Compound, Space group, Functional, Remark, Result
ZrAuGa, "P-6m2, no. 187", r2SCAN, -, bulk modulus B_0 138 GPa
MgxZn1−xO (x = 0.3125)/Mg0.25Cd0.125Zn0.625O heterojunction on GaN(10−10), -, HSE06+SOC, this method failed a lab check: barrier for holes, VBO (Mg0.3125Zn0.6875O − Mg0.25Cd0.125Zn0.625O) -0.0306 eV
I-42d ZnSiAs2(100)/Fm-3m SrO(100) junction, -, r2SCAN+rVV10, -, ideal work of separation (W_sep) 0.348 J/m²; shortest distance across the interface 1.83 Å; potential step due to the interface dipole 1.91 eV
I-42d CuBSe2(101)/Pnma Ba3GeO(010) junction, -, r2SCAN+rVV10, -, ideal work of separation (W_sep) 1.22 J/m²; shortest distance across the interface 1.85 Å; potential step due to the interface dipole 1.83 eV
I4/mmm Pt2Si(112)/I-42m Cu2HgGeS4(001) contact, -, r2SCAN+rVV10 with HSE06 band edges, this method failed a lab check: a barrier's change between two metals on one substrate, n-type Schottky barrier 0.192 eV; p-type Schottky barrier 0.891 eV
Pnma CaTiO3(001) on Pnma GdScO3(100), -, r2SCAN+rVV10, -, ideal work of separation (W_sep) 2.94 J/m²; shortest distance across the interface 1.95 Å; potential step due to the interface dipole 0.0543 eV
KSbO3/KNbO3 heterojunction on SrTiO3(001), -, a dielectric-dependent hybrid+SOC, -, VBO (KSbO3 − KNbO3) -0.371 eV; calculated energy gap of KSbO3 1.44 eV; calculated energy gap of KNbO3 2.98 eV
P63/mmc C(0001) on C2/m Zn2V2O7(110), -, r2SCAN+rVV10, -, shortest distance across the interface 3.08 Å; potential step due to the interface dipole -0.942 eV